## Ga2InN3 (space group P3m1)
PET-OMat-S+D3(BJ) (machine-learned potential) results
VRH shear modulus G: 83.30 GPa
VRH-averaged elastic modulus E: 211.2 GPa
C11: 276.2 GPa
C12: 88.77 GPa
C13: 75.89 GPa
C33: 333.9 GPa

## In3P2Sb (space group P3m1)
PET-OMAD-S (machine-learned potential) results
VRH shear modulus G: 24.43 GPa
VRH-averaged elastic modulus E: 63.63 GPa
C11: 86.84 GPa
C12: 37.56 GPa
C13: 32.12 GPa
C33: 106.1 GPa

## BaGeSi3O9 (space group P-6c2)
rigid-ion Morse (force field) results
VRH shear modulus G: 58.40 GPa
VRH-averaged elastic modulus E: 150.5 GPa
C11: 194.9 GPa
C12: 57.56 GPa
C13: 79.99 GPa
C33: 259.9 GPa

## Ga3Mg (space group Pm-3m), on the lattice of LuGa3
MACE-MPA-0 (machine-learned potential) results
VRH shear modulus G: 10.94 GPa
VRH-averaged elastic modulus E: 30.47 GPa
C11: 61.53 GPa
C12: 40.31 GPa
C44: 11.16 GPa
Poisson's ratio (Voigt–Reuss–Hill average): 0.393

## zinc selenide (space group P63mc), on the lattice of ZnS
Stillinger-Weber (force field) results
VRH shear modulus G: 75.44 GPa
VRH-averaged elastic modulus E: 204.8 GPa
C11: 348.6 GPa
C12: 197.1 GPa
C13: 174.8 GPa
C33: 368.0 GPa
measured: unstrained ZnSe (F-43m): shear modulus = 29.1 GPa, Young's modulus = 70.97 GPa

## Al8YCs (space group C2/m)
PET-OMAD-S (machine-learned potential) results
VRH shear modulus G: 26.37 GPa
VRH-averaged elastic modulus E: 68.07 GPa

## Al2AsSb (space group P-4m2)
SevenNet-l3i5 (machine-learned potential) results
VRH shear modulus G: 22.73 GPa
VRH-averaged elastic modulus E: 60.37 GPa
C11: 88.63 GPa
C12: 35.65 GPa
C13: 47.66 GPa
C33: 87.22 GPa

## AlGaLu2O6 (space group Cm)
MACE-MPA-0 (machine-learned potential) results
VRH shear modulus G: 64.25 GPa
VRH-averaged elastic modulus E: 167.1 GPa